First-principles data

crystal, space group, case, functional, remark, result
cadmium mercury zinc telluride Cd4HgZnTe6, "P3m1, no. 156", -, PET-OMAD-S (machine-learned potential), -, c44 12.10 GPa; isotropic Poisson ratio (VRH) 0.347; aggregate compressional wave velocity VP 3.113 km/s; aggregate shear-wave velocity VS 1.508 km/s; Debye temperature (elastic) 156.9 K
strontium palladium zinc germanide Sr2Pd4ZnGe3, "P-4m2, no. 115", on the lattice of Sr2Pd4ZnSi3, SevenNet-0 (machine-learned potential), -, c44 21.18 GPa; isotropic Poisson ratio (VRH) 0.433; aggregate compressional wave velocity VP 4.079 km/s; aggregate shear-wave velocity VS 1.403 km/s; Debye temperature (elastic) 177.7 K
zirconium titanium carbide ZrTiC2, "P-3m1, no. 164", -, PET-OMat-S (machine-learned potential), -, c44 164.9 GPa; isotropic Poisson ratio (VRH) 0.209; aggregate compressional wave velocity VP 8.731 km/s; aggregate shear-wave velocity VS 5.296 km/s; Debye temperature (elastic) 768.6 K
Cd4SnSe5, R-3m, -, MACE-MPA-0 (machine-learned potential), -, c44 23.89 GPa; isotropic Poisson ratio (VRH) 0.321; aggregate compressional wave velocity VP 3.577 km/s; aggregate shear-wave velocity VS 1.836 km/s; Debye temperature (elastic) 210.9 K
LaAsS4, "I41/a, no. 88", -, SevenNet-0 (machine-learned potential), -, c44 18.50 GPa; isotropic Poisson ratio (VRH) 0.362; aggregate compressional wave velocity VP 4.522 km/s; aggregate shear-wave velocity VS 2.102 km/s; Debye temperature (elastic) 245.3 K
intermetallic BaHgPb, "P63/mmc, no. 194", -, SevenNet-0 (machine-learned potential), -, c44 11.13 GPa; isotropic Poisson ratio (VRH) 0.340; aggregate compressional wave velocity VP 2.150 km/s; aggregate shear-wave velocity VS 1.059 km/s; Debye temperature (elastic) 107.0 K
Mn2SeTe, "P3m1, no. 156", -, HISS, not the ground state, c44 12.84 GPa; maximum atom-resolved spin moment 4.702 μB; isotropic Poisson ratio (VRH) 0.360; aggregate compressional wave velocity VP 3.874 km/s; aggregate shear-wave velocity VS 1.811 km/s; Debye temperature (elastic) 196.1 K
intermetallic Co3Pt2Ni, "P3m1, no. 156", -, SevenNet-l3i5 (machine-learned potential), -, c44 65.73 GPa; isotropic Poisson ratio (VRH) 0.369; aggregate compressional wave velocity VP 4.916 km/s; aggregate shear-wave velocity VS 2.243 km/s; Debye temperature (elastic) 320.4 K
intermetallic Sc2RuPd, "Fm-3m, no. 225", -, vdW-DF-C09, -, c44 57.17 GPa; isotropic Poisson ratio (VRH) 0.328; aggregate compressional wave velocity VP 5.418 km/s; aggregate shear-wave velocity VS 2.744 km/s; Debye temperature (elastic) 359.7 K
LaSiBi2, "P4/mmm, no. 123", -, r²SCAN, -, c44 25.75 GPa; isotropic Poisson ratio (VRH) 0.343; aggregate compressional wave velocity VP 3.167 km/s; aggregate shear-wave velocity VS 1.549 km/s; Debye temperature (elastic) 170.8 K
lanthanum palladium phosphide La2Pd4P3, "I-4m2, no. 119", -, MACE-MPA-0 (machine-learned potential), -, c44 31.77 GPa; isotropic Poisson ratio (VRH) 0.350; aggregate compressional wave velocity VP 4.546 km/s; aggregate shear-wave velocity VS 2.184 km/s; Debye temperature (elastic) 273.5 K
CdCu7S5Se3, "P3m1, no. 156", -, SevenNet-0 (machine-learned potential), -, c44 11.78 GPa; isotropic Poisson ratio (VRH) 0.409; aggregate compressional wave velocity VP 4.245 km/s; aggregate shear-wave velocity VS 1.662 km/s; Debye temperature (elastic) 207.6 K
silver thallium telluride AgTlTe2, "I-42d, no. 122", on the lattice of AgInTe2, PET-OMat-S (machine-learned potential), -, c44 16.44 GPa; isotropic Poisson ratio (VRH) 0.369; aggregate compressional wave velocity VP 2.824 km/s; aggregate shear-wave velocity VS 1.288 km/s; Debye temperature (elastic) 132.1 K
B2 TiRu, "Pm-3m, no. 221", -, r²SCAN, -, c44 93.60 GPa; isotropic Poisson ratio (VRH) 0.279; aggregate compressional wave velocity VP 6.733 km/s; aggregate shear-wave velocity VS 3.726 km/s; Debye temperature (elastic) 507.9 K
GeMn2F6, "P-31m, no. 162", -, MACE-MPA-0 (machine-learned potential), -, c44 29.92 GPa; isotropic Poisson ratio (VRH) 0.354; aggregate compressional wave velocity VP 5.475 km/s; aggregate shear-wave velocity VS 2.606 km/s; Debye temperature (elastic) 354.5 K
nickel nitride Ni6N, "P-31m, no. 162", -, MACE-MPA-0 (machine-learned potential), -, c44 76.43 GPa; isotropic Poisson ratio (VRH) 0.324; aggregate compressional wave velocity VP 6.143 km/s; aggregate shear-wave velocity VS 3.138 km/s; Debye temperature (elastic) 483.6 K
scandium manganese phosphide ScMn2P2, "I4/mmm, no. 139", -, SevenNet-l3i5 (machine-learned potential), doubtful: it relaxed to a cell whose proportions differ from the given one's by over 8%, c44 50.86 GPa; isotropic Poisson ratio (VRH) 0.339; aggregate compressional wave velocity VP 6.537 km/s; aggregate shear-wave velocity VS 3.230 km/s; Debye temperature (elastic) 451.4 K
NaBaAgGeS4, "I-4, no. 82", -, PET-OMat-S (machine-learned potential), -, c44 15.62 GPa; isotropic Poisson ratio (VRH) 0.384; aggregate compressional wave velocity VP 3.631 km/s; aggregate shear-wave velocity VS 1.578 km/s; Debye temperature (elastic) 181.3 K
Ru2CoPt4Ag, P4/mmm, -, PET-OMat-S (machine-learned potential), -, c44 95.75 GPa; isotropic Poisson ratio (VRH) 0.319; aggregate compressional wave velocity VP 4.512 km/s; aggregate shear-wave velocity VS 2.327 km/s; Debye temperature (elastic) 315.9 K
Ti4FeAu3, P4/mmm, -, MACE-MPA-0 (machine-learned potential), -, c44 59.86 GPa; isotropic Poisson ratio (VRH) 0.369; aggregate compressional wave velocity VP 4.153 km/s; aggregate shear-wave velocity VS 1.894 km/s; Debye temperature (elastic) 251.5 K
intermetallic Nb2Pt3, "I4/mmm, no. 139", -, PET-OMAD-S (machine-learned potential), -, c44 121.6 GPa; isotropic Poisson ratio (VRH) 0.298; aggregate compressional wave velocity VP 4.673 km/s; aggregate shear-wave velocity VS 2.505 km/s; Debye temperature (elastic) 332.7 K
strontium gold cadmium germanide SrAuCdGe2, "I-4m2, no. 119", -, MACE-MPA-0 (machine-learned potential), -, c44 23.61 GPa; isotropic Poisson ratio (VRH) 0.325; aggregate compressional wave velocity VP 3.384 km/s; aggregate shear-wave velocity VS 1.722 km/s; Debye temperature (elastic) 202.6 K
lutetium rhodium oxide Lu3RhO, "R-3c, no. 167", -, PET-OMat-S (machine-learned potential), -, c44 46.51 GPa; isotropic Poisson ratio (VRH) 0.319; aggregate compressional wave velocity VP 3.724 km/s; aggregate shear-wave velocity VS 1.920 km/s; Debye temperature (elastic) 240.7 K
intermetallic RhNi7, "Fm-3m, no. 225", -, PBEsol, -, c44 148.5 GPa; maximum atom-resolved spin moment 0.766 μB; spin-orbit-induced magnetic anisotropy energy (positive for an easy axis) 0.000 meV/atom; E_MCA/V (easy axis positive) 0.000 MJ/m³; μ_orb of the most magnetic element 0.048 μB; isotropic Poisson ratio (VRH) 0.296